First-principles data

[DFT (r2SCAN)] the Σ3 (11 11 -4)/(1 1 16)[1-10] asymmetric tilt grain boundary in bcc W: smallest distance between two W atoms = 2.51 Å